* polar o-Hf0.5Zr0.5O2 with 6.25% of the cations replaced by Gd and 1.56% of the O sites left vacant as compensation, ε = +3% (biaxial), (111) film, Hf15Zr15Gd2O63 SQS supercell, uniform P reversal along the tetragonal-mediated path: r2SCAN+rVV10 (remark: not checked against measurements) polarization switching barrier 18.3 meV per formula unit, energy difference between the reversed and initial states at fixed dopant positions 10.8 meV per formula unit, spontaneous polarization Ps (half the switched charge along c) 37.4 μC cm⁻², Ps along the film normal 21.0 μC cm⁻²
* a-InGaZnO4 (low density, 5.24 g/cc), In atom (bonded to 6 O; 3.68 Å from the defect) at interstitial H (charge -1; as H on metal; nearest metals In at 1.8 Å, Zn at 2.0 Å, Zn at 2.4 Å, Zn at 2.5 Å and In at 3.2 Å): HSE06 on r2SCAN geometries (remark: such values missed their lab check, which had only other elements; a learned potential made the glass; usually not the lowest form at this charge) indium-115 quadrupolar coupling C_Q -162 MHz